{"compound": "gaseous IrCl(CO)2", "method": "ωB97X-D3(BJ)", "electric dipole magnitude [D]": 1.59}
{"compound": "gaseous TeBr", "system": "name: tellurium monobromide", "method": "ωB97M-V without VV10//ωB97X-D3(BJ)", "permanent dipole moment (PDM) [D]": 1.10}
{"compound": "isolated system of one neutral neon atom and one neutral magnesium atom", "system": "lowest-energy state found, μ > 0 for Mg(δ+) polarity", "method": "scalar-relativistic r2SCAN", "electric dipole moment at an internuclear distance of 0.8 Å [D]": -0.04, "electric dipole moment at an internuclear distance of 0.9 Å [D]": -2.17, "electric dipole moment at an internuclear distance of 1 Å [D]": -2.57, "electric dipole moment at an internuclear distance of 1.1 Å [D]": -2.76, "electric dipole moment at an internuclear distance of 1.2 Å [D]": -2.88, "electric dipole moment at an internuclear distance of 1.3 Å [D]": -2.95}
{"compound": "gaseous RuI(CO)2", "system": "name: dicarbonyliodoruthenium", "method": "ωB97M-V without VV10//ωB97X-D3(BJ)", "permanent dipole moment (PDM) [D]": 2.57}